First-principles data

r2SCAN+rVV10 predicts that the etch step (*O)3SiF + Cl2(g) → (*O)2SiClF + *OCl (Cl2 breaking the Si-O back bond) on OH-functionalized amorphous SiO2 at 4.1 OH/nm² (central Si with r(Si–F) = 1.59 Å and r(Si–O) = 1.60, 1.63, 1.63 Å before reaction, scissile bond 1.63 Å, A_cell = 1.45 nm²) (remark: its electronic state is in doubt; one patch of a glass that a learned potential made; one site of one small amorphous model; the reference surface relaxed to a lower form; the surface is metastable, as it has a lower form; so low a frequency is only rough) has a lower bound on the transition state's imaginary frequency of 70 cm-1.